We ran HSE06 on r²SCAN+rVV10 geometries on zinc blende AlN with In on 12.5% of the cation sites and La on 12.5% of the cation sites (stress-free, one quasi-random Al36In6La6N48 cell) (remark: not checked against measurements) and found that its valence-band maximum relative to that of the wurtzite phase, aligned at the anions is 0.04 eV and its E_CBM − E_CBM(wurtzite), aligned at the anions is -0.13 eV. When rock salt AlN with Li on 4.17% of the cation sites and P on 4.17% of the cation sites (stress-free, one quasi-random Al44Li2P2N48 cell) is calculated with HSE06 on r²SCAN+rVV10 geometries (remark: not checked against measurements), the valence-band maximum relative to that of the wurtzite phase, aligned at the anions is 0.26 eV and the E_CBM − E_CBM(wurtzite), aligned at the anions is -0.43 eV. When GaN:Sr,Zr (12.5 and 12.5 cat%, respectively), layered hexagonal structure with the layers fixed flat (stress-free, one quasi-random Ga36Sr6Zr6N48 cell) is calculated with HSE06 on r²SCAN+rVV10 geometries (remark: not checked against measurements), the valence-band maximum relative to that of the wurtzite phase, aligned at the anions is -0.20 eV and the E_CBM − E_CBM(wurtzite), aligned at the anions is -0.07 eV. We ran HSE06 on r²SCAN+rVV10 geometries on Al0.75Sc0.25N:Ca,Ti (8.33 and 8.33 cat%, respectively), layered hexagonal structure with the layers fixed flat (stress-free, one quasi-random Al28Sc12Ti4Ca4N48 cell) (remark: not checked against measurements) and found that its valence-band maximum relative to that of the wurtzite phase, aligned at the anions is 0.53 eV and its E_CBM − E_CBM(wurtzite), aligned at the anions is -0.14 eV. We ran HSE06 on r²SCAN+rVV10 geometries on GaN:Li,Si (4.17 and 8.33 cat%, respectively), layered hexagonal structure with the layers fixed flat (stress-free, one quasi-random Ga42Si4Li2N48 cell) (remark: not checked against measurements) and found that its valence-band maximum relative to that of the wurtzite phase, aligned at the anions is 0.14 eV and its E_CBM − E_CBM(wurtzite), aligned at the anions is -0.06 eV. We ran HSE06 on r²SCAN+rVV10 geometries on AlN:Li,V (8.33 and 8.33 cat%, respectively), layered hexagonal structure with the layers fixed flat (stress-free, one quasi-random Al40Li4V4N48 cell) (remark: not checked against measurements) and found that its valence-band maximum relative to that of the wurtzite phase, aligned at the anions is 0.66 eV and its E_CBM − E_CBM(wurtzite), aligned at the anions is 0.80 eV. When layered hexagonal (held flat) GaN with Li on 8.33% of the cation sites and Ta on 8.33% of the cation sites (stress-free, one quasi-random Ga40Li4Ta4N48 cell) is calculated with HSE06 on r²SCAN+rVV10 geometries (remark: not checked against measurements), the valence-band maximum relative to that of the wurtzite phase, aligned at the anions is 0.32 eV and the E_CBM − E_CBM(wurtzite), aligned at the anions is 0.46 eV.